Computed values

compound & system & functional & remark & result \\
\hline
bare (0001) face of ruthenium & reaction [C4H9S]* + TiBr4 → Br* + [C4H9S]TiBr3 at a full inhibitor layer of butanethiol (bound by BuSH → C4H9S* + ½ H2; 5.7 per nm²), 1.57 nm² cell, gas at 10 Pa & transition-state theory on optB88-vdW//r2SCAN+rVV10 & not checked against measurements; from a constrained structure, not a true saddle; the top may be a constrained point on the way into the layer; with estimated vibrations & activation energy for reaction out of the adsorbed state from the Arrhenius equation at 400 °C 3.15 eV; log10 of the forward rate constant from the adsorbed state (s⁻¹) at 400 °C -10.8; log10 of the reactive uptake coefficient at 400 °C -22.3 \\
bare (110) face of tungsten & reaction Hf(NMe2)4 → Hf(NMe2)3* + NMe2* (Hf(NMe2)4 = tetrakis(dimethylamido)hafnium) at a full inhibitor layer of imidazole (bound by imidazole → C3H3N2* + ½ H2; 6.1 per nm²), 1.48 nm² cell, gas at 10 Pa & transition-state theory on r2SCAN+rVV10 & not checked against measurements; from a constrained structure, not a true saddle; the final products' energy is unknown; with estimated vibrations & log10 of the net rate per site in s⁻¹ at 150 °C, ignoring competing reactions -63.5; log10 of the net rate per site in s⁻¹ at 250 °C, ignoring competing reactions -52.7; log10 of the net rate per site in s⁻¹ at 350 °C, ignoring competing reactions -45.4 \\